shorted FeCAP made of (001)-oriented Pca21 Hf0.5Zr0.5O2 and (100)-oriented, oxygen-terminated RuO2 electrodes, 8 cation planes thick, ordered alloy, rutile RuO2 strained to fit the film, abrupt single-domain model, polarization counted from cubic fluorite, with 1/2 N added for each outermost cation at its top interface, polarized toward the top interface, at the interface that the polarization points toward by r2SCAN+rVV10 (remark: not checked against measurements; the film reconstructed here) → areal density of N(film)–Ru(electrode) contacts 2.5 per nm², closest N(film)···Ru(electrode) contact 1.64 Å, mean interfacial bond length between film N and electrode Ru 1.73 Å, areal density of O(film)–Ru(electrode) contacts 5.0 per nm², closest O(film)···Ru(electrode) contact 1.88 Å, mean interfacial bond length between film O and electrode Ru 2.00 Å